Sr3(AsO4)2 in R-3m, rhombohedral
functional: DFT-r2SCAN
shear modulus: 44 GPa
Young's modulus: 115 GPa

tetragonal BaO2 in I4/mmm, tetragonal
functional: DFT-r2SCAN
shear modulus: 40 GPa
Young's modulus: 102 GPa

Zr5MoZn4 in P4/mmm, tetragonal
functional: DFT-r2SCAN
shear modulus: 46 GPa
Young's modulus: 121 GPa

Sc3SbTe2 in R-3m, rhombohedral
functional: r²SCAN+rVV10
shear modulus: 41 GPa
Young's modulus: 103 GPa

YCu2Al5 in Immm
functional: DFT-r2SCAN
shear modulus: 67 GPa
Young's modulus: 164 GPa

ordered Mg0.5Zn0.5S in I-42d, tetragonal
functional: DFT-r2SCAN
shear modulus: 27 GPa
Young's modulus: 71 GPa

MgCuGa in Amm2, orthorhombic
functional: DFT-r2SCAN
shear modulus: 42 GPa
Young's modulus: 107 GPa

PaN in Fm-3m, cubic
functional: DFT-r2SCAN
shear modulus: 101 GPa
Young's modulus: 265 GPa